DFT results

Calculations on MoIrNi (P21/m) (-1.5% biaxial strain in the (001) plane) with PBEsol yield a volume of 13.0 Å³/atom. With r²SCAN, we obtain for monoclinic Cd2Cu3AsO6 (C2/m) a volume of 13.0 Å³/atom. Calculations on orthorhombic Cd3MgO4 (Pmmm) (+3% biaxial strain in the (001) plane) with PBEsol yield a volume of 12.7 Å³/atom. Calculations on monoclinic PdPtBa4 (C2/m) with PET-OMat-S (machine-learned potential) yield a volume of 47.1 Å³/atom. Calculations on Mo8Cr (I4/mmm) (-2% biaxial strain in the (001) plane) with PET-OMAD-S (machine-learned potential) yield a volume of 14.6 Å³/atom. Calculations on tetragonal FeYB (P4/nmm) (+1% biaxial strain in the (001) plane) with MACE-MPA-0 (machine-learned potential) yield a volume of 16.3 Å³/atom. With MACE-MPA-0 (machine-learned potential), we obtain for tetragonal Ti4TaHf3 (P4/mmm) a volume of 19.5 Å³/atom. With r²SCAN, we obtain for double perovskite Cs2CuBiCl6 (Fm-3m) a volume of 28.9 Å³/atom.